Within HSE06 (partly with r2SCAN force constants) + T-matrix and Boltzmann transport, a Ti interstitial in c-BN (1 × 10²⁰ neutral defects per cubic centimeter) (remark: the same calculation in r2SCAN missed its lab check; from a small supercell, whose images affect the defect strongly) is found to have a mode-averaged phonon-defect scattering rate at ν = 3 THz of 0.74 ns⁻¹, a mode-averaged phonon-defect scattering rate at ν = 4 THz of 2.7 ns⁻¹, a mode-averaged phonon-defect scattering rate at ν = 6 THz of 24 ns⁻¹, a mode-averaged phonon-defect scattering rate at ν = 8 THz of 300 ns⁻¹, a mode-averaged phonon-defect scattering rate at ν = 12 THz of 200 ns⁻¹ and a mode-averaged phonon-defect scattering rate at ν = 16 THz of 240 ns⁻¹.